Within HSE06 on r2SCAN geometries, a Ga atom (bonded to 4 O; 3.88 Å from the defect) at interstitial H (charge -1; as a hydroxyl; nearest metals Ga at 2.4 Å, Ga at 2.6 Å, Zn at 2.9 Å, In at 2.9 Å and Zn at 3.0 Å) in amorphous InGaZnO4 (remark: such values missed their lab check; a learned potential made the glass; it may ionize in a larger cell; metals trap two of the electrons, and in HSE06 such forms are almost never as stable as charge +1; includes a lasting rearrangement of the glass) is found to have a ⁷¹Ga C_Q of -16.9 MHz.